the reaction Al(CH3)2Cl* → Al(CH3)2* + Cl* on Al/Ir-terminated IrAl(110) by optB88-vdW//rev-vdW-DF2 (remark: this method puts whole depositions too far uphill) -> Δ_rE for separately adsorbed species 0.35 eV
gas-phase reaction PH2(OEt) → PH2(OH) + C2H4 by transition-state theory on ωB97M(2)//PBE0-D3(BJ) (remark: not checked against measurements) -> common logarithm of the unimolecular rate coefficient in the high-pressure limit (s⁻¹), 200 °C -15.8, common logarithm of the unimolecular rate coefficient in the high-pressure limit (s⁻¹), 300 °C -10.6, common logarithm of the unimolecular rate coefficient in the high-pressure limit (s⁻¹), 400 °C -7.0
gas-phase ion-pair dissociation e⁻ + NiOI → NiO⁺ + I⁻ + e⁻ by CCSD(T)//ωB97X-D3(BJ) (remark: not checked against measurements) -> thermodynamic threshold energy at 0 K 8.32 eV
a free-standing (110) film of 4 cation layers cut from rutile (P42/mnm) GeO2, 2×1 cell, with 1 NH3 taken up on each face per 36 Å² cell by r2SCAN+rVV10 (remark: not checked against measurements) -> average Bader charge on the cations of cation plane 1, counting inwards from the surface (mean of the two sides) 2.53 e, average Bader charge on the cations of cation plane 2, counting inwards from the surface (mean of the two sides) 2.59 e
m-ZrO2, H interstitial defect, charge 0, spin 1/2, about C1 symmetry, nucleus: O with 4 Zr at 2.15 to 2.29 Å, 2.15 Å from the atom with the most spin by r2SCAN on HSE06 geometries (remark: this charge is never the stable one; the sign means little, as η is near 1) -> ¹⁷O C_Q 0.32 MHz
bare cubic TaN(100), distorted, C atom (bonded to O and Mo, and to 2 Ta of the surface; one of 2 alike) of intact adsorbed Mo(CO)6, coverage 0.65 per nm² by PBEsol ΔSCF on r2SCAN+rVV10 geometries (remark: not checked against measurements; the thin slab distorts; the surface is metastable, as it has a lower form; the slab is probably too thin, so it may be 0.4 eV off) -> chemical shift ΔE_b of the C 1s photoelectron line after adding the work function of the surface without adsorbates, taking C attached to O and Mo in gas-phase Mo hexacarbonyl as zero -5.31 eV
InGaZnO4 (amorphous, low density, 4.75 g/cm³), O atom (bonded to 1 In and 2 Ga; 2.80 Å from the defect) at an O vacancy holding one H (charge +1; as H on metal; the missing O was bonded to 2 In and 1 Ga; nearest metals Ga at 1.8 Å, In at 2.3 Å, In at 2.7 Å, Zn at 3.2 Å and In at 3.5 Å) by r2SCAN (remark: not checked against measurements; a learned potential made the glass; without the cell's charged background, about 0.2 eV higher per unit of positive charge; with the core hole its sign may differ) -> O 1s XPS binding energy shift (initial-state approximation) referenced to the mean of all O sites in the defect-free film 0.29 eV, initial-state ΔBE(O 1s) vs. the same atom without the defect 0.14 eV
cyclo[CH(CH2CH3)CH2CH2CH2CH2](ads) → cyclo[C(CH2CH3)CH2CH2CH2CH2](ads) + H(ads) over Si-terminated CoSi2 (111) by rev-vdW-DF2 (remark: this method missed its lab check) -> activation energy from the adsorbed reactant 1.22 eV, apparent activation barrier, referenced to the gas-phase reactant 0.68 eV
Co solute at the Ru(0001)∥bcc-Ta(110) CSL interface, solute coverage 1 atom per 0.76 nm², 6:5 coincidence cell, 19.5° rotation, Ta strained 0.2% and -1.8% by r2SCAN (remark: not checked against measurements; an idealized interface, with no sites tried inside the Ta; the conductor would break within itself first) -> E_seg^FS, solute from a bulk substitutional site in Ru to the Ru fracture surface (negative = binding) -0.44 eV
TiSi2 in Cmcm, Ti vacancy by PBEsol (remark: the same calculation in r2SCAN missed its lab check on diffusion in compounds; a lower path may exist) -> E_m (∥ a) 4.02 eV, Q_a (E_f + E_m), stoichiometric crystal at 300 °C 5.07 eV, activation energy for migration along [010] 6.83 eV, activation energy for diffusion along b (formation + migration), stoichiometric crystal at 300 °C 7.88 eV, migration barrier along c 4.10 eV, activation energy for diffusion along c (formation + migration), stoichiometric crystal at 300 °C 5.15 eV
gaseous GaMe(OAc), name: (acetato)(methyl)gallium by ωB97X-D3(BJ) -> ZPVE 2.376 eV
gas-phase reaction Nb(iPr)Cl4 → NbCl4 + iPr by ωB97M(2)//PBE0-D3(BJ) (remark: not checked against measurements) -> bond dissociation enthalpy (BDE) at 298 K 150.2 kJ/mol